Computed values

Crystal	Space group	Functional	Remark	Enthalpy of formation [eV per atom]	measured
Ca2Al3GaTe8	Pm, no. 6	r2SCAN	-	-0.91	-
TiSnS2Se2	Pm	r²SCAN+D3(BJ)	-	-0.91	-
Ti3N	P6322, no. 182	LDA	-	-1.19	-
SnZn3Se4	R3m, no. 160	PBEsol	-	-0.51	-
MgY3O	Pm-3m, no. 221	MACE-MPA-0 (machine-learned potential)	-	-1.26	-
Cu2HgSiS4	Pc, no. 7	HSE06	-	-0.52	-
Au2As	Immm, no. 71	PBEsol	-	0.17	-
ZnIn2SnP4	I-42m, no. 121	SOGGA11	-	-0.19	-
Mo2N	P-31m, no. 162	HSE06	doubtful: it includes the strain energy of another functional's geometry	-0.24	Mo2N (phase not stated): formation enthalpy -19.5 kcal/mol, or -0.282 eV/atom (298.15 K, combustion calorimetry)
WCu4	R-3m	PET-OMat-S (machine-learned potential)	-	0.20	-
ScTi2InC	P4/mmm, no. 123	PET-OMat-S (machine-learned potential)	-	-0.59	-
GaH3	Immm, no. 71	N12	doubtful: it includes the strain energy of another functional's geometry	0.41	-